Simulation summary

| formula | symmetry | case | theory | ionization energy [eV] |
|---|---|---|---|---|
| Cu3Sc2InO6 | P63/mcm | (11-20) surface | DFT (r2SCAN) | 4.98 |
| PbS$_{2}$(0001) | P-3m1, no. 164 | - | r²SCAN+rVV10 | 6.85 |
| Au3TaTe4 | P-43m | (100) surface | r²SCAN+rVV10 | 4.53 |
| Gd3TaO4N2 | Cmc21 | (110) surface | DFT (r2SCAN) | 4.74 |
| Ba$_{2}$F$_{7}$Y(11-1) | C2/c, no. 15 | - | DFT (r2SCAN) | 7.50 |
| F$_{8}$H$_{2}$K$_{4}$Zn$_{3}$(001) | I4/mmm, no. 139 | - | DFT (r2SCAN) | 4.19 |
| Al$_{3}$C$_{3}$Sc(10-12) | P6$_{3}$/mmc, no. 194 | - | r²SCAN+rVV10 | 4.52 |
| AlBiS$_{5}$Sr$_{2}$(011) | Pnma, no. 62 | - | r²SCAN+rVV10 | 5.17 |
| BiP$_{9}$(011) | P2$_{1}$/c, no. 14 | - | DFT (r2SCAN) | 5.55 |
| AgAlO$_{4}$Zn$_{2}$(110) | Pmn2$_{1}$, no. 31 | - | DFT (r2SCAN) | 5.99 |
| PbSc2Se4 | Pnma | (100) surface | r²SCAN+rVV10 | 5.31 |
| Al2O3 | Pna21 | (120) surface | DFT (r2SCAN) | 6.91 |
| PbCdI4 | Pnma | (100) surface | r²SCAN+rVV10 | 6.51 |
| GdIn$_{7}$SSe$_{19}$(20-1) | P2$_{1}$, no. 4 | - | DFT (r2SCAN) | 5.61 |
| Hf$_{7}$O$_{15}$Sr(101) | P-1, no. 2 | - | DFT (r2SCAN) | 6.68 |
| Ga5AlSb5As | P3m1 | (11-20) surface | r²SCAN+rVV10 | 4.98 |